| formula | symmetry | case | theory | remark | work function [eV] |
|---|---|---|---|---|---|
| AlZn5Sr6 (100) surface | Cmmm | 8.1 Å thick | HSE | - | 2.79 |
| Ni2PdCo (11-20) surface | P-6m2 | 3.8 Å thick | r²SCAN | - | 4.48 |
| WNi2 | - | (110) film, about 11 Å thick ({111} on the underlying cubic axes) | SOGGA | - | 5.07 |
| CuPd2La2 (100) surface | Immm | 9.1 Å thick | HSE | - | 2.92 |
| AlAuTi (110) surface | I4mm | 4.1 Å thick | r²SCAN | - | 4.45 |
| RhTiP (10-10) surface | P-62m | 16.2 Å thick | HSEsol | - | 3.76 |
| Y3RhGa3Sn2 | - | (10-10) film, about 12 Å thick (on the ordered crystal's own axes) | optB86b-vdW | - | 3.56 |
| VRh | P4/mmm | (101) surface, 6.5 Å film | rev-vdW-DF2 | - | 4.99 |
| NiPtCo2Fe2 (11-20) surface | P-3m1 | 8.1 Å thick | GGA-PBEsol | - | 5.09 |
| Au3Ca2Sr (110) surface | P4/mmm | 5.1 Å thick | r2SCAN+SOC | - | 2.51 |
| PdPt2Ge4 (11-20) surface | R-3m | 4.0 Å thick | r2SCAN+SOC | - | 4.68 |
| ZnCuRhLa (11-20) surface | R3m | 8.5 Å thick | r²SCAN | - | 3.46 |
| Au2Ca2Ba (110) surface | Cmc21 | 8.3 Å thick | WC | - | 2.55 |
| IrN2 (010) surface | P21/c | 9.8 Å thick | rMS-RPBEl | - | 4.57 |
| Al2Y6N (111) surface | Fm-3m | 5.5 Å thick | HSE | - | 3.75 |
| ScTiIr | Pnma | (010) surface, 8.6 Å film | r2SCAN+SOC | - | 3.85 |
| ordered Hf0.75Zr0.25Fe (110) surface | P4/mmm | 8.8 Å thick | r²SCAN | - | 4.45 |
| Ir2ZrSi | - | (001) thin film, around 10 Å in thickness, indices relative to the ordered structure's axes, outermost Ir exchanged for Ru | LDA | - | 4.04 |
| Co2Mn (001) surface | Cmcm | 3.9 Å thick | PBEsol+SOC | - | 5.22 |
| MgSc2Pd3 | P4/mmm | (101) surface, 9.3 Å film | BLYP | - | 3.19 |
| NiBa2O4 (001) surface | I4/mmm | 12.9 Å thick | WC | - | 2.57 |
| Ga4CuCo5 (101) surface | P4/mmm | 11.1 Å thick | GGA-PBEsol | - | 4.15 |
| V3Cu2 | I4/mmm | (001) surface, 20.6 Å film | GGA-PBEsol | - | 4.64 |
| GaAgLa6 (100) surface | I4/mmm | 13.3 Å thick | LDA | - | 3.19 |
| Zn2Rh2Mg | - | (100) thin film, ~14 Å thick, indexed on the ordered crystal's axes | vdW-DF3-opt1 | - | 4.54 |
| Al2Rh3Mo (110) surface | P4/mmm | 6.1 Å thick | r2SCAN+rVV10 | - | 4.79 |
| Sn5Te6 (110) surface | C2/m | 6.2 Å thick | r2SCAN+D3(BJ)-ATM | - | 4.59 |
| MoTi3C3 (001) surface | Cmcm | 10.7 Å thick | HSE12s | - | 4.19 |
| BiInMg2 (100) surface | Pmmn | 10.5 Å thick | SOGGA | - | 3.67 |
| MgCa4Sr | - | (110) thin film, around 8 Å in thickness, indices relative to the ordered structure's axes, outermost Ca exchanged for La | AM05 | - | 1.87 |
| W2La3N6 (101) surface | I4/mmm | 7.8 Å thick | r2SCAN+SOC | - | 2.81 |
| Cu2RhSc (100) surface | I4/mmm | 5.5 Å thick | HSE | doubtful | 4.07 |